α-CsPbBr3
functional: DFT-HSE06
lattice parameter along the a axis: 5.961 Å
calculated density: 4.545 g/cm³
average nearest-neighbor distance: 3.228 Å
Cs–neighbour distance averaged over the 12 closest atoms: 4.215 Å
expt.: a = 5.874 Å (perovskite, high-temperature form); CsPbBr3 (orthorhombic, Pnma): density = 4.87 g/cm³ (300 K)

monoclinic Nb2W2Mo3 (C2/m, #12)
functional: DFT-r2SCAN
lattice parameter along the a axis: 10.11 Å
b-axis length: 3.190 Å
unit cell dimension c: 7.143 Å
calculated density: 12.25 g/cm³
average nearest-neighbor distance: 2.737 Å
conventional unit cell angle β: 98.05 °

Sc5Pb3 (P63/mcm), Bi substituting for Pb, 1 in 12
functional: DFT-r2SCAN
lattice parameter along the a axis: 8.529 Å
unit cell dimension c: 6.181 Å
mean distance between the dopant and its 11 nearest neighbours: 3.211 Å
volume change per atom: 0.024 %

Mo2Sb3 (C2/m), Cd substituting for Sb (site 3 of 3), 1 in 18
functional: DFT-r2SCAN
lattice parameter along the a axis: 14.48 Å
b-axis length: 3.422 Å
unit cell dimension c: 10.41 Å
mean distance between the dopant and its 5 nearest neighbours: 2.874 Å
volume change per atom: -0.128 %

Tl2Se3 (C2/c)
functional: DFT-r2SCAN
lattice parameter along the a axis: 12.79 Å
b-axis length: 6.385 Å
unit cell dimension c: 7.595 Å
calculated density: 7.437 g/cm³
average nearest-neighbor distance: 2.732 Å
conventional unit cell angle β: 111.7 °

monoclinic Ge6Si5C (Pm, #6), Bi_Ge defect (site 2 of 6), substituted fraction x = 1/12
functional: DFT-r2SCAN
lattice parameter along the a axis: 6.671 Å
b-axis length: 3.881 Å
unit cell dimension c: 9.415 Å
mean distance between the dopant and its 4 nearest neighbours: 2.620 Å
volume change per atom: 3.327 %

trigonal Ag3In4Sn (P3m1, #156)
functional: DFT-r2SCAN
lattice parameter along the a axis: 3.186 Å
unit cell dimension c: 20.82 Å

hexagonal BaPdP (P63/mmc, #194)
functional: DFT-r2SCAN
lattice parameter along the a axis: 4.211 Å
unit cell dimension c: 9.537 Å
calculated density: 6.229 g/cm³
average nearest-neighbor distance: 2.756 Å
shortest interatomic distance d_min: 2.431 Å

BaZn3Ga4 (P4/mmm)
functional: DFT-r2SCAN
lattice parameter along the a axis: 4.447 Å
unit cell dimension c: 8.172 Å

hexagonal WMoTe4 (P-6m2, #187), Br_Te defect (next to 3 Mo), substituted fraction x = 1/16
functional: r²SCAN+rVV10
lattice parameter along the a axis: 3.525 Å
unit cell dimension c: 14.25 Å
mean distance between the dopant and its 3 nearest neighbours: 2.616 Å
volume change per atom: -0.968 %

tetragonal PbCdZn2Se4 (I-4, #82), Ag_Pb defect, substituted fraction x = 1/4
functional: DFT-r2SCAN
lattice parameter along the a axis: 6.071 Å
unit cell dimension c: 11.70 Å
mean distance between the dopant and its 4 nearest neighbours: 2.662 Å
volume change per atom: -2.908 %

chalcopyrite AgInS2 (I-42d), Pb substituting for In, 1 in 8
functional: DFT-r2SCAN
lattice parameter along the a axis: 5.902 Å
unit cell dimension c: 11.47 Å
mean distance between the dopant and its 4 nearest neighbours: 2.687 Å
volume change per atom: 1.459 %

γ-Nb5Si3, Hf_Nb defect (8-fold site), 10% Hf doping
functional: DFT-r2SCAN
lattice parameter along the a axis: 7.579 Å
unit cell dimension c: 5.284 Å
mean distance between the dopant and its 8 nearest neighbours: 2.691 Å
volume change per atom: 1.218 %

orthorhombic Ti4Mo5 (Fmmm, #69)
functional: DFT-r2SCAN
lattice parameter along the a axis: 4.580 Å
b-axis length: 9.434 Å
unit cell dimension c: 13.30 Å
calculated density: 7.759 g/cm³
average nearest-neighbor distance: 2.643 Å
Ti–neighbour distance averaged over the 14 closest atoms: 2.946 Å

monoclinic CaNi4Ga8 (C2/m, #12), Zn_Ni defect, substituted fraction x = 1/8
functional: DFT-r2SCAN
lattice parameter along the a axis: 9.964 Å
b-axis length: 8.571 Å
unit cell dimension c: 5.140 Å
mean distance between the dopant and its 10 nearest neighbours: 2.618 Å
volume change per atom: 1.938 %

monoclinic Sn2Ge3S2Se3 (Cm, #8)
functional: DFT-PBEsol
lattice parameter along the a axis: 13.37 Å
b-axis length: 3.983 Å
unit cell dimension c: 9.809 Å

tetragonal Y2IrIn (P4/mmm, #123), Hg_In defect, substituted fraction x = 1/8
functional: DFT-r2SCAN
lattice parameter along the a axis: 3.444 Å
unit cell dimension c: 7.847 Å
mean distance between the dopant and its 14 nearest neighbours: 3.432 Å
volume change per atom: -0.452 %

rhombohedral CaTiSb2 (R-3m, #166), Hf_Ti defect, 14.3% Hf doping
functional: DFT-r2SCAN
lattice parameter along the a axis: 4.116 Å
unit cell dimension c: 21.75 Å
mean distance between the dopant and its 6 nearest neighbours: 2.905 Å
volume change per atom: 0.977 %

orthorhombic W3Mo13 (Amm2, #38)
functional: DFT-r2SCAN
lattice parameter along the a axis: 6.307 Å
b-axis length: 8.920 Å
unit cell dimension c: 8.921 Å

trigonal Ba3Au2Zn2P4 (P-3m1, #164), Hg_Zn defect, substituted fraction x = 1/8
functional: DFT-r2SCAN
lattice parameter along the a axis: 4.336 Å
unit cell dimension c: 16.56 Å
mean distance between the dopant and its 4 nearest neighbours: 2.678 Å
volume change per atom: 0.699 %

monoclinic Sc2Pd5Au5 (C2/m, #12)
functional: DFT-r2SCAN
lattice parameter along the a axis: 12.28 Å
b-axis length: 3.952 Å
unit cell dimension c: 9.120 Å

orthorhombic HfTi2RuO8 (Pmmm, #47), substitutional vanadium impurity at the Ti site (site 2 of 2), substituted fraction x = 1/6
functional: DFT-r2SCAN
remark: not the ground state
lattice parameter along the a axis: 3.074 Å
b-axis length: 6.541 Å
unit cell dimension c: 6.576 Å
mean distance between the dopant and its 6 nearest neighbours: 1.966 Å
volume change per atom: -0.381 %

trigonal NbS (P-3m1, #164), Mn_Nb defect, substituted fraction x = 1/18
functional: DFT-PBEsol
lattice parameter along the a axis: 3.252 Å
unit cell dimension c: 6.579 Å
mean distance between the dopant and its 6 nearest neighbours: 2.450 Å
volume change per atom: -0.243 %

IrRh2Co4 (C2/m), Ag substituting for Rh, 1 in 10
functional: DFT-PBEsol
lattice parameter along the a axis: 8.537 Å
b-axis length: 2.613 Å
unit cell dimension c: 7.598 Å
mean distance between the dopant and its 12 nearest neighbours: 2.630 Å
volume change per atom: 0.766 %